DFT results

Q: What does optPBE-vdW give for the (311) surface of NbMo (space group Fd-3m) (7.7 Å film)?
A: The workfunction is 4.08 eV.

Q: What does DFT-PBEsol give for the (100) surface of TiRh2 (space group Pnma) (10.5 Å film)?
A: The workfunction is 4.30 eV.

Task: estimate the hybrid DFT (HSE06) result for the (10-10) surface of CrIr5 (space group P-62m) (4.1 Å film) (remark: doubtful).
Answer: workfunction 4.97 eV

Task: estimate the DFT-PBEsol result for the (110) surface of Ta5W4 (space group I4/mmm) (13.7 Å film).
Answer: workfunction 4.87 eV

Task: estimate the hybrid DFT (HSE06) result for a (110) slab of ThAu2In (about 12 Å thick, with Pd for the outermost Au).
Answer: workfunction 3.28 eV

Q: What does DFT (LDA) give for the (001) surface of Ti2NbSi6 (space group C222) (6.6 Å film)?
A: The workfunction is 4.12 eV.

Q: What does hybrid DFT (HSE06) give for the (10-10) surface of Mg3Y2Au4 (space group P-3m1) (8.2 Å film)?
A: The workfunction is 3.41 eV.

Task: estimate the hybrid DFT (HSE06) result for the (100) surface of ZrNi2In5 (space group I4/mmm) (10.8 Å film).
Answer: workfunction 4.24 eV